In3 Mg1 Sr2 (Cm) by OFR2 (remark: doubtful: it includes the strain energy of another functional's geometry) -> ΔHf -0.48 eV per atom
2H-SnS2 (P-3m1), +1.6% biaxial strain in the (10-10) plane by r²SCAN+D3(BJ) -> minimum optical phonon frequency ω_min at the Γ point (imaginary modes negative) 199.2 cm-1